compound & symmetry & system & functional & remark & specific surface energy [J m⁻²] \\
\hline
Ba2TlPCl2 (11-20) surface & P-6m2 & slab thickness = 6.7 Å & WC & doubtful: it includes the strain energy of another functional's geometry & 0.41 \\
LaTiGe (100) surface & P4/nmm & slab thickness = 8.2 Å & HSE06 & doubtful: it includes the strain energy of another functional's geometry & 1.21 \\
Ag3Cu & P4/mmm & (110) surface, 4.0 Å film & SevenNet-l3i5 (machine-learned potential) & - & 0.94 \\
Sc4PtNi2Au (11-20) surface & R-3m & slab thickness = 11.4 Å & PET-OMat-S (machine-learned potential) & - & 1.11 \\
MgZrPdZn (110) surface & F-43m & slab thickness = 9.2 Å & r2SCAN & - & 1.51 \\
Na2HgF4 (010) surface & C2/m & slab thickness = 6.8 Å & BEEF-vdW & doubtful: it includes the strain energy of another functional's geometry & 0.43 \\
BaAlSnH (11-20) surface & P3m1 & slab thickness = 9.1 Å & LDA & doubtful: it includes the strain energy of another functional's geometry & 0.89 \\
CdZn3S4 (010) surface & Cm & slab thickness = 5.8 Å & LDA & doubtful: it includes the strain energy of another functional's geometry & 0.57 \\
In2Te & C2/m & (110) surface, 12.4 Å film & PBEsol+D3(BJ) & doubtful: it includes the strain energy of another functional's geometry & 0.65 \\
NiAu4Zn3 (110) surface & P4/mmm & slab thickness = 4.4 Å & PBEsol & - & 1.02 \\
InSnI3 (11-20) surface & R-3 & slab thickness = 8.0 Å & PBEsol & - & 0.12 \\
strontium tin oxide (11-20) surface & R-3c & slab thickness = 8.6 Å & PBEsol & - & 1.23 \\
Au3Ag2In (001) surface & P2/m & slab thickness = 19.2 Å & PBEsol & - & 0.90 \\
MgTaRu2 (110) surface & Fm-3m & slab thickness = 8.8 Å & PET-OMAD-S (machine-learned potential) & - & 2.38 \\
Ti8Ta6Al & R-3 & (10-11) surface, 11.8 Å film & PBEsol & - & 2.47 \\
VNi2Al3 (110) surface & P4/mmm & slab thickness = 7.8 Å & r2SCAN & - & 1.95 \\
MgZn2Al2 (100) surface & I4/mmm & slab thickness = 7.7 Å & PBEsol & - & 1.12 \\
HfAuN & R-3m & (11-20) surface, 10.5 Å film & HISS & doubtful: it includes the strain energy of another functional's geometry & 1.50 \\
La5As4Bi (110) surface & I4/mmm & slab thickness = 6.2 Å & HSE12s & doubtful: it includes the strain energy of another functional's geometry & 0.54 \\
Ir2PdGa3 (101) surface & P4/mmm & slab thickness = 11.2 Å & r2SCAN+SOC & doubtful: it includes the strain energy of another functional's geometry & 1.74 \\
W2B3 (100) surface & Imm2 & slab thickness = 9.1 Å & r2SCAN+SOC & doubtful: it includes the strain energy of another functional's geometry & 3.43 \\
Y2Ni2Sn (100) surface & P4/mbm & slab thickness = 10.9 Å & MS-B86bl & doubtful: it includes the strain energy of another functional's geometry & 1.34 \\
D019 Fe3Ga (10-10) surface & - & slab thickness = 8.8 Å & GAM & doubtful: it includes the strain energy of another functional's geometry & 1.96 \\
Ni2Se3 (10-11) surface & R-3c & slab thickness = 5.0 Å & HSE06 & doubtful: it includes the strain energy of another functional's geometry & 0.46 \\
AuAg8 (100) surface & I4/mmm & slab thickness = 17.2 Å & PET-OMAD-S (machine-learned potential) & - & 1.22 \\
KPbF2Br (100) surface & Cmcm & slab thickness = 8.9 Å & PET-MAD-S 1.6 (machine-learned potential) & - & 0.35 \\
EuTiO3Cl (110) surface & C2/m & slab thickness = 10.7 Å & SevenNet-l3i5 (machine-learned potential) & - & 0.53 \\
Ni3Sn & P63/mmc & (10-10) surface, 13.6 Å film & PET-OMat-S (machine-learned potential) & - & 1.32 \\
Hf4ZrC5 (110) surface & I4/m & slab thickness = 15.5 Å & r2SCAN & - & 2.83 \\
Zr3Fe2Cu (110) surface & P4/mmm & slab thickness = 6.6 Å & EAM (force field) & - & 2.25 \\
RuAl6Si2 & P-62m & (10-10) surface, 5.8 Å film & PBEsol & - & 1.09 \\
CsK2Sb & Fm-3m & (110) surface, 12.1 Å film & MACE-MPA-0 (machine-learned potential) & - & 0.20 \\